Simulation summary

AuAsSe in Cm, temp. 600 K | r2SCAN+rVV10 (remark: metallic, and in good metals electrons carry most of the heat; the lattice part leaves out scattering by electrons, so may be too high) | lattice thermal conductivity within one 100 nm grain (a): 0.63 W/(m K) | lattice thermal conductivity within one 100 nm grain (b): 6.9 W/(m K) | lattice thermal conductivity within one 100 nm grain (c): 2.7 W/(m K)
Li2ThP2 in P-3m1, at 600 K | DFT-r2SCAN | lattice thermal conductivity within one 100 nm grain (a): 2.9 W/(m K) | lattice thermal conductivity within one 100 nm grain (b): 2.9 W/(m K) | lattice thermal conductivity within one 100 nm grain (c): 1.3 W/(m K)